compound; system; functional; remark; result
Si(100)-(2×1), with one H on each dimer atom, after adding 2.5 HCl per nm²; one impact of a neutral 25 eV Ar atom, incidence ⊥ surface, H 0.89 Å off the incident axis at depth 0.8 Å, Si 0.40 Å off it at depth 2.1 Å, slab T = 0 K, depth from the top host atom (+ below, − above); r2SCAN molecular dynamics; one trajectory, not a mean; "kinetic energy of the projectile (at 35.1 fs) 4.19 eV; kinetic energy of the projectile (at 56.8 fs) 1.02 eV; kinetic energy of the projectile (at 131.9 fs) 0.29 eV; kinetic energy of the projectile (at 209.3 fs) 0.76 eV; kinetic energy of the projectile (at 296.5 fs) 0.95 eV; kinetic energy of the projectile (at 353.7 fs) 0.96 eV"
rearranged amorphous Si3N4 with F and NH; one impact of a neutral 50 eV Ar atom, incident at 75° from the normal, on a line that passes 0.80 Å from H 0.7 Å above the top and 1.53 Å from N at the top, slab at 0 K, depths below the host's highest atom, negative above it; r2SCAN molecular dynamics; "one trajectory, not a mean; a learned potential made the glass"; "kinetic energy of the projectile (at 0.8 fs) 50.03 eV; kinetic energy of the projectile (at 5 fs) 49.94 eV; kinetic energy of the projectile (at 9.2 fs) 49.15 eV; kinetic energy of the projectile (at 13.5 fs) 45.59 eV; kinetic energy of the projectile (at 18.2 fs) 40.38 eV; kinetic energy of the projectile (at 22.9 fs) 39.29 eV"
bare TiN(100); one impact of a neutral 25 eV Ar atom, incident along the normal, aimed at a point 0.1 Å from the highest atom, which is N, on a line that passes 0.10 Å from N at the top and 0.10 Å from Ti 2.2 Å below the top, slab at 0 K, depths below the host's highest atom, negative above it; r2SCAN molecular dynamics; one trajectory, not a mean; "kinetic energy of the projectile (at 1.2 fs) 25.03 eV; kinetic energy of the projectile (at 7.1 fs) 24.89 eV; kinetic energy of the projectile (at 13.1 fs) 23.72 eV; kinetic energy of the projectile (at 19.4 fs) 17.64 eV; kinetic energy of the projectile (at 23.9 fs) 10.52 eV; kinetic energy of the projectile (at 28.5 fs) 5.20 eV"
rearranged form of amorphous SiO2 with F; one impact of a neutral 25 eV H atom, incident along the normal, on a line that passes 0.56 Å from F 1.4 Å below the top and 0.92 Å from Si 2.3 Å below the top, slab at 0 K, depths below the host's highest atom, negative above it; r2SCAN molecular dynamics; "one trajectory, not a mean; a learned potential made the glass"; "kinetic energy of the projectile (at 6.2 fs) 19.14 eV; kinetic energy of the projectile (at 7.2 fs) 20.27 eV; kinetic energy of the projectile (at 19.7 fs) 13.30 eV; kinetic energy of the projectile (at 26.8 fs) 1.35 eV; kinetic energy of the projectile (at 33 fs) 13.89 eV; kinetic energy of the projectile (at 50.6 fs) 13.46 eV"